Computed values

slab of Si(111) whose top-layer atoms are each capped with one H, etch step (*Si)3Si(OH) + H2O(g) + NH3(g) → (*Si)2Si(OH)2 + *SiH + NH3(g) (H2O breaking the Si-Si back bond, with NH3 as the proton's relay), A_cell = 1.15 nm² | r2SCAN+rVV10 (remark: the saddle covers only part of the step) | change in outward dipole moment per cell from the initial surface to the transition state 0.35 e Å | Hirshfeld partial charge on the reacting oxygen in the transition state -0.29 e | Hirshfeld partial charge on the reacting nitrogen in the transition state -0.14 e
α-quartz silica in P3_221, Cd_Si, charge -1, spin 1/2, about C1 symmetry, nucleus: Cd with 4 O at 2.03 to 2.40 Å, part of the defect, 2.4 Å from the atom with the most spin | DD-PBE0 on HSE06 geometries | Voronoi spin population of the atom -0.002 electrons
one-electron reduction of [Cu(H3SiO4)2(H2O)3] in water, yielding [Cu(H3SiO4)2]⁻ plus 3 free H2O, ligand, in any protonation state: silicate | r2SCAN-D4/SMD//B3LYP-D4 with 12 explicit outer waters (remark: the method's mean absolute error on like measurements is 0.30 V) | E° vs SHE 0.01 V
bixbyite In2O3 in Ia-3, Sn on In's site next to a vacancy of In, on the In site with 6 O neighbours at a mean 2.18 Å and the In site with 6 O neighbours at a mean 2.19 Å, net spin 1 μB at charge -1 and 0 μB at charge -2, in a metastable form at charge -2 | HSE (remark: one charge is never the lowest (negative U)) | mass-weighted atomic displacement between the relaxed -1 and -2 charge states 2.59 amu^½ Å | max. atomic displacement, -1/-2 0.12 Å
clean TiO2(110) (rutile), etch step NF3(g) → 2 F (each on 1 Ti) + NF (on 1 O), with the surface's Ti-O parted (NF3 breaking its N-F bond), 1.15 nm² slab cell | r2SCAN+rVV10 (remark: sensitive to the slab's thickness) | zero-point correction to the activation barrier from the adsorbed state -0.05 eV | zero-point energy correction to the transition-state energy, relative to the separated reactants -0.01 eV | zero-point vibrational energy correction to the adsorption energy before reaction 0.04 eV | ZPE correction to the reaction energy (separated reactants → product) 0.01 eV
β-Si3N4(0001) passivated by 6.0 NH2 and 6.0 NH per nm², etch step (*N)2(*NH)Si(NH2) + HF(g) + MeOH(g) → (*N)2(*NH)SiF + CH3OH(g) + NH3(g) (HF replacing NH2, with MeOH as the proton's relay), 1.50 nm² slab cell | r2SCAN+rVV10 (remark: other bonds change too) | zero-point correction to the activation barrier from the adsorbed state 0.07 eV
reaction Al(iPr-amd)I* → Al(iPr-amd)* + I* on Al/Cu-terminated η2-CuAl(001) (axes b < c < a), iPr-amd: N,N'-diisopropylacetamidinate | optB88-vdW//rev-vdW-DF2 (remark: this method puts whole depositions too far uphill) | reaction energy for separately adsorbed reactants and products 0.57 eV
amorphous Ga-Zn mixed oxide with a molar Ga-to-Zn ratio of 1:1, Ga atom (bonded to 4 O; 3.46 Å from the defect) at an O vacancy (charge +2; the missing O was bonded to 2 Ga and 2 Zn; nearest metals Ga at 1.8 Å, Ga at 2.0 Å, Zn at 2.1 Å, Zn at 2.6 Å and Zn at 3.4 Å) | HSE06 on r2SCAN geometries (remark: such values missed their lab check; a learned potential made the glass) | ⁷¹Ga NMR quadrupolar coupling parameter C_Q 9.7 MHz
β-silicon carbide, Sc_Si, total spin moment of 1 μB in the 0 charge state and 0 μB in the -1 charge state | HISS (remark: such barriers missed their lab check, and real ones can be far lower) | classical barrier for electron capture at charge state 0 (configuration-coordinate diagram) 0.87 eV | non-radiative electron-capture barrier by Marcus theory, starting from charge state 0 0.90 eV | Eb (Marcus), hole capture, q = -1 0.03 eV
the transition state of the gas-phase protolysis Al(CH3O)(CH3)Cl + CH3OH → Al(CH3O)2Cl + CH4, singlet path | ωB97X-D3(BJ) | H-C distance (forming bond) 1.45 Å | BO_Mayer(H–C) of the forming bond 0.40
polar orthorhombic (Pca21) HfO2 with Y on 12.5% of the cation sites and compensating vacancies on 3.12% of the O sites, (111) film at -2% biaxial strain, one quasi-random Hf28Y4O62 cell, uniform polarization reversal through the tetragonal structure | r2SCAN+rVV10 (remark: not checked against measurements; the tetragonal structure is distorted; the reversed state isn't stable) | barrier to reach the tetragonal phase 44.9 meV per formula unit
MoCl4 on N(CH3)2-covered, Si-terminated Mo3Si(110) (N(CH3)2 coverage 3.7 nm⁻²), slab cell with a surface area of 1.35 nm² | rev-vdW-DF2 (remark: this method missed its lab check on clean surfaces; the layer rearranges into a higher form than its reference, and a lower one may exist; the search may have missed a lower arrangement of the layer) | adsorption energy, with more negative values meaning stronger binding -2.77 eV